Simulation summary

| crystal | symmetry | method | remark | result | experiment |
|---|---|---|---|---|---|
| rock-salt MgS | - | PBE | - | compression modulus 74 GPa | bulk modulus = 78.9 GPa |
| B1 Na1 O2 | P2_1/c | HSE06 | - | net spin moment 0.0 μB/atom | - |
| K2 O12 Se4 Zn3 | C2/c | r2SCAN+rVV10 | - | net spin moment 0.0 μB/atom | - |
| ordered YCuTe0.5Se1.5 | Cm | HSE06 | - | net spin moment 0.0 μB/atom | - |
| Cd1 Cs1 Dy1 Se3 | Cmcm | HSE06 | 4f levels left out | calculated smallest direct band-gap energy Eg,dir 3.11 eV | band gap = 2.51 eV (single crystal, (001) face) |
| half-Heusler ThPtSn | - | r2SCAN | - | crystal density 11.54 g/cc; E_compound − E_competing phases -109 meV per atom; cohesive energy Ec 6.11 eV per atom | - |
| Mo1 O6 Te1 | R-3 | r2SCAN | - | formation energy -1.4 eV per atom | - |
| Cs3TaSe4 | Pnma | HSE06 | - | net spin moment 0.0 μB/atom | - |
| Ca1 Cr1 F6 Rb2 | I4_1md | r2SCAN+U | - | mean atomic volume 16 Å³/atom | - |
| Fe3 Li8 Pd9 | R-3m | r2SCAN | the magnetic order is undecided | net spin moment 0.5 μB/atom | - |
| F4 Pd1 Sr1 | I4/mcm | r2SCAN | - | G 24 GPa; modulus of elasticity 65 GPa | - |
| Fe1 Na1 O6 Tl2 | P2_1/c | r2SCAN+U | - | mean atomic volume 12 Å³/atom | - |